Calculated properties

crystal, system, functional, remark, C_Q(⁷¹Ga) [MHz], asymmetry parameter of the nuclear quadrupole interaction
amorphous phase of In-Ga-Zn-O with 1:4:1 cation stoichiometry, "Ga atom (neighbours O at 1.82, 1.83, 1.85 and 1.88 Å; nearest metal Zn at 2.76 Å; 3.68 Å from the defect) at interstitial H (charge +1; as a hydroxyl; nearest metals Ga at 2.4 Å, Ga at 2.4 Å, Zn at 2.4 Å, Ga at 2.8 Å and Zn at 3.1 Å)", LAK on r2SCAN geometries, such values missed their lab check; a learned potential made the glass, 13.2, 0.81